DFT results

Task: estimate the BEEF-vdW result for a neutral Ti interstitial (Ti_i) in TiNb2WC2 (titanium niobium tungsten carbide) [Pm] (relative to the pure elements, supercell of 24 atoms) (remark: doubtful: it includes the strain energy of another functional's geometry).
Answer: formation enthalpy 5.14 eV